- vacant O site with H and F introduced, near the interface of amorphous Al2O3 on amorphous InGaZnO4, 0.7 Å from interface 2 on the amorphous InGaZnO4 side: TASK (remark: one site in one model; shallow levels aren't counted) stable charge across the gap of amorphous InGaZnO4 2 e
- model 2 of an O vacancy with added 2 F near the a-SiO2/a-InGaZnO4 interface, 1.8 Å from interface 2 on the amorphous SiO2 side: HISS (remark: one site in one model; shallow levels aren't counted) stable charge across the gap of amorphous InGaZnO4 0.00 e